With rev-vdW-DF2, we obtain for CH3CHNHCH3 adsorbed on Ru(10-15) a net Bader charge on the adsorbate of -0.09 e, a work function change on adsorption (one adsorbate per 1.35 nm²) of -0.63 eV and a highest harmonic wavenumber of the adsorbate of 3256 cm-1. Calculations on adsorbed HCl on the aluminum-terminated (001) surface of θ-phase CuAl<sub>2</sub> precovered by 13.7 oxygen atoms per square nanometer (1.46 nm² cell) with rev-vdW-DF2 (remark: the surface itself rearranges; the layer rearranges into a lower form than its reference; an adsorbed state may be short-lived; the layer has a lower arrangement that the search missed; may include a further rebuilding of the surface) yield a net Bader charge on the adsorbate of 0.00 e, a work function change on adsorption of -0.14 eV and a highest harmonic wavenumber of the adsorbate of 2704 cm-1. With rev-vdW-DF2, we obtain for cyclo[CCCH2CH2CCHCHCH2] adsorbed on Rh(211) a net Bader charge on the adsorbate of -0.56 e, a work function change on adsorption (one adsorbate per 1.07 nm²) of -0.75 eV and a highest harmonic wavenumber of the adsorbate of 2964 cm-1. Calculations on trimethylsiloxy-functionalized α-cristobalite SiO<sub>2</sub>(101) (2.4 OSiMe3 and 2.4 OH per nm²) with adsorbed WCl<sub>6</sub> (coverage 0.61 per nm², intact) with r2SCAN+rVV10 (remark: one of several forms of this termination) yield a net Bader charge on the adsorbate of -0.03 e and a vacuum level shift on adsorption of 0.15 eV. Calculations on benzotriazole adsorbed on bare cubic TaN(100), distorted (coverage 0.65 per nm², intact) with r2SCAN+rVV10 (remark: the thin slab distorts; the surface is metastable, as it has a lower form) yield a net Bader charge on the adsorbate of -1.05 e and a work function change on adsorption of -0.04 eV. With rev-vdW-DF2, we obtain for Si(CH<sub>3</sub>)<sub>3</sub>/Ir(111) a net Bader charge on the adsorbate of 0.47 e, a work function change on adsorption (one adsorbate per 1.03 nm²) of -0.49 eV and a highest harmonic wavenumber of the adsorbate of 2986 cm-1. Calculations on AlMe2(OiPr) adsorbed on bare AlN(10-10) (coverage 0.59 per nm², intact) with r2SCAN+rVV10 (remark: at best metastable, as a reacted form is lower in r2SCAN+rVV10) yield a net Bader charge on the adsorbate of -0.08 e and a vacuum level shift on adsorption of -0.04 eV. With r2SCAN+rVV10, we obtain for MgCp2 adsorbed on hydroxylated wurtzite ZnO(10-10), with 3.0 terminal OH, 3.0 bridging OH and 3.0 H2O per nm² (coverage 0.75 per nm², intact) (remark: partly dissociated, with a bond stretched by over 18%; the gap nearly closes, so it's sensitive to the cell and method; a bond of the surface opens) a net Bader charge on the adsorbate of 0.15 e and a vacuum level shift on adsorption of 1.03 eV. Calculations on the TiF<sub>4</sub> adsorption complex on clean W(110) (coverage 0.88 per nm², intact) with r2SCAN+rVV10 yield a net Bader charge on the adsorbate of -0.91 e and a work function change on adsorption of 0.27 eV. With rev-vdW-DF2, we obtain for CH<sub>3</sub>CH(CH<sub>3</sub>)O/Mo(110) a net Bader charge on the adsorbate of -0.64 e, a work function change on adsorption (one adsorbate per 1.12 nm²) of -0.69 eV and a highest harmonic wavenumber of the adsorbate of 3015 cm-1. Calculations on aniline on the clean Cu(100) surface (coverage 0.99 per nm², intact) with r2SCAN+rVV10 yield a net Bader charge on the adsorbate of -0.16 e and a work function change on adsorption of -1.41 eV. With r2SCAN+rVV10, we obtain for SiF<sub>4</sub> on freestanding 1L-WSe<sub>2</sub> (coverage 0.66 per nm², intact) a net Bader charge on the adsorbate of -0.03 e and a vacuum level shift on adsorption of 0.02 eV. With rev-vdW-DF2, we obtain for AlHCl on the Al/Rh-terminated (110) surface of RhAl (remark: a bond is so stretched that an adsorbate may be little more than its pieces) a net Bader charge on the adsorbate of 0.81 e, a work function change on adsorption (one adsorbate per 1.01 nm²) of 0.25 eV and a highest harmonic wavenumber of the adsorbate of 1764 cm-1. Calculations on SF<sub>6</sub>/Si(100)-(2×1)-F (one F bonded to each dimer atom) (coverage 0.85 per nm², intact) with r2SCAN+rVV10 (remark: at best metastable, as a reacted form is lower in r2SCAN+rVV10) yield a net Bader charge on the adsorbate of -0.01 e and a vacuum level shift on adsorption of -0.09 eV. With r2SCAN+rVV10, we obtain for H<sub>2</sub>S adsorbed on the amorphous HfO<sub>2</sub> surface carrying 6.7 OH per square nanometre (coverage 0.84 per nm², intact) (remark: one small patch, and a learned potential made the glass) a net Bader charge on the adsorbate of 0.03 e and a vacuum level shift on adsorption of 0.01 eV. Calculations on SiFI adsorbed on Ru/Si-terminated CsCl-type RuSi(110) with rev-vdW-DF2 yield a net Bader charge on the adsorbate of 0.15 e, a work function change on adsorption (one adsorbate per 0.97 nm²) of 0.36 eV and a highest harmonic wavenumber of the adsorbate of 803 cm-1. With rev-vdW-DF2, we obtain for CH3CHCHC adsorbed on Si-terminated ZrSi2(021) (axes c < a < b) a net Bader charge on the adsorbate of -1.80 e, a work function change on adsorption (one adsorbate per 0.92 nm²) of -0.43 eV and a highest harmonic wavenumber of the adsorbate of 3005 cm-1. With r2SCAN+rVV10, we obtain for SiCl<sub>4</sub> on β-Si<sub>3</sub>N<sub>4</sub>(0001) with 6.0 Cl and 6.0 NH per nm² (coverage 0.67 per nm², intact) a net Bader charge on the adsorbate of 0.00 e and a vacuum level shift on adsorption of -0.03 eV. With r2SCAN+rVV10, we obtain for AlMe2Cl adsorbed on InP(100)-(2×2), ending in P dimers with one H each (coverage 0.72 per nm², intact) (remark: at best metastable, as a reacted form is lower in r2SCAN+rVV10) a net Bader charge on the adsorbate of -0.03 e and a vacuum level shift on adsorption of 0.26 eV. With rev-vdW-DF2, we obtain for SiFN(CH3)2 adsorbed on Si-terminated tetragonal WSi2(112) a net Bader charge on the adsorbate of -0.30 e, a work function change on adsorption (one adsorbate per 1.24 nm²) of -0.71 eV and a highest harmonic wavenumber of the adsorbate of 3029 cm-1. With rev-vdW-DF2, we obtain for RuH<sub>2</sub>(PF<sub>3</sub>)<sub>3</sub>* on Al-terminated RuAl(100) a net Bader charge on the adsorbate of -1.60 e, a work function change on adsorption (one adsorbate per 1.61 nm²) of 0.85 eV and a highest harmonic wavenumber of the adsorbate of 1471 cm-1. With rev-vdW-DF2, we obtain for the SiClN(C(CH<sub>3</sub>)(NCH<sub>3</sub>))(CH<sub>3</sub>) fragment on the CoSi<sub>2</sub>(111) surface terminated by Si a net Bader charge on the adsorbate of -0.19 e, a work function change on adsorption (one adsorbate per 1.12 nm²) of -1.39 eV and a highest harmonic wavenumber of the adsorbate of 3072 cm-1. Calculations on HCl adsorbed on the mixed aluminum/nickel-terminated (110) face of NiAl already covered with 8.5 oxygen atoms per square nanometer (0.94 nm² cell) with rev-vdW-DF2 yield a net Bader charge on the adsorbate of 0.02 e, a work function change on adsorption of -0.57 eV and a highest harmonic wavenumber of the adsorbate of 2812 cm-1. Calculations on CH<sub>3</sub>CH<sub>2</sub>CHC* on Al-terminated Al<sub>3</sub>Ti(110) with rev-vdW-DF2 yield a net Bader charge on the adsorbate of -1.73 e, a work function change on adsorption (one adsorbate per 1.4 nm²) of -0.24 eV and a highest harmonic wavenumber of the adsorbate of 3013 cm-1. Calculations on CO2 adsorbed on amorphous Al2O3 with 7.2 OH per nm² (coverage 0.90 per nm², intact) with r2SCAN+rVV10 (remark: one small patch, and a learned potential made the glass; the surface is metastable, as it has a lower form; at best metastable, as a reacted form is lower in r2SCAN+rVV10) yield a net Bader charge on the adsorbate of -0.03 e and a vacuum level shift on adsorption of 0.06 eV. Calculations on AlCl3 adsorbed on a free sheet of graphene (coverage 0.77 per nm², intact) with r2SCAN+rVV10 yield a net Bader charge on the adsorbate of -0.03 e and a work function change on adsorption of 0.56 eV. Calculations on B2H6 adsorbed on bare bixbyite In2O3(111) (coverage 0.56 per nm², intact) with r2SCAN+rVV10 (remark: at best metastable, as a reacted form is lower in r2SCAN+rVV10) yield a net Bader charge on the adsorbate of 0.01 e and a vacuum level shift on adsorption of -0.19 eV. Calculations on atomic F adsorbed on the clean NiO(100) surface (coverage 0.73 per nm²) with r2SCAN+rVV10 (remark: the gap nearly closes, so it's sensitive to the cell and method; no Hubbard U) yield a net Bader charge on the adsorbate of -0.71 e, a vacuum level shift on adsorption of 0.75 eV and a magnitude of the adsorbate's Hirshfeld spin moment of 0.15 μB. With r2SCAN+rVV10, we obtain for the C<sub>2</sub>H<sub>4</sub> adsorption complex on clean Pt(111) (coverage 0.94 per nm², intact) a net Bader charge on the adsorbate of 0.05 e and a work function change on adsorption of -0.54 eV. Calculations on CH<sub>4</sub> on fluorinated β-Ga<sub>2</sub>O<sub>3</sub>(010) (2.9 terminal F and 8.7 bridging F per nm²) (coverage 0.73 per nm², intact) with r2SCAN+rVV10 (remark: the surface is metastable, as it has a lower form) yield a net Bader charge on the adsorbate of 0.04 e and a vacuum level shift on adsorption of -0.21 eV. Calculations on atomic N adsorbed on a free monolayer of MoS2, with one top S in 16 missing (coverage 0.72 per nm²) with r2SCAN+rVV10 yield a net Bader charge on the adsorbate of -1.11 e, a vacuum level shift on adsorption of 0.04 eV and a magnitude of the adsorbate's Hirshfeld spin moment of 0.29 μB. Calculations on PH* on Si-terminated NiSi<sub>2</sub>(111) with rev-vdW-DF2 yield a net Bader charge on the adsorbate of -0.51 e, a work function change on adsorption (one adsorbate per 1.15 nm²) of -0.06 eV and a highest harmonic wavenumber of the adsorbate of 2202 cm-1.